DFT results

| Compound | Symmetry | measured | Functional | Result |
|---|---|---|---|---|
| K₃AsO₄ | Pnma | K3AsO4 (phase not stated): density = 2.8 g/cm³ (298 K) | r²SCAN | density 2.94 g/cc; energy relative to competing phases -178 meV atom⁻¹; E_coh 3.98 eV per atom |
| GdCo3B2 | P6/mmm | - | PBEsol, harmonic | PBEsol frequency of the lowest zone-center optical mode (imaginary given as negative) 135 cm^-1; PBEsol wavenumber of the highest mode at q = 0 with no LO-TO correction 617 cm^-1; PBEsol-calculated frequency of the lowest-lying cell-doubling phonon (negative for an unstable mode) 85 cm^-1; PBEsol minimum phonon frequency ω_min (negative if imaginary, otherwise set to 0) 0 cm^-1; highest phonon frequency calculated with PBEsol 649 cm^-1; centroid of the PBEsol phonon density of states 293 cm^-1 |